When CaB₂Se₄ (#66) is calculated with r²SCAN, the Debye temperature from elastic constants is 311.1 K.
We ran GGA-PBEsol on Li2YScS4 (P2/m) (on the lattice of Li2YScSe4) and found that its Debye temperature from elastic constants is 322.7 K.